m-hafnium oxide, carbon-lithium pair (C(O)–Li(i)), charge 0, spin 1/2, on the O site with 4 Hf at a mean 2.20 Å, about C1 symmetry, nucleus: O with 3 Hf at 2.04 to 2.15 Å, 2.9 Å from the atom with the most spin by HSE06 -> oxygen-17 hyperfine interaction tensor eigenvalue closest to zero -4.85 MHz, ¹⁷O principal hyperfine coupling constant (middle by magnitude) -4.97 MHz, largest-magnitude principal value of the ¹⁷O hyperfine tensor -18.9 MHz, core correction A1c to the ¹⁷O Fermi-contact hyperfine coupling 3.65 MHz